First-principles data

When one Ga atom on free-standing monolayer 1H-MoSe2 with a vacancy of one Mo and three of its Se neighbours (cut from the upper face) (where it lands from below) is calculated with r2SCAN+rVV10, the Ga Bader charge is 0.38 e, the Hirshfeld-partitioned spin magnetization on Ga is 0.07 Bohr magnetons, the total magnetisation is 1 Bohr magnetons, the shortest Ga-Se distance is 2.96 Å and the shortest Ga-Mo distance is 3.07 Å.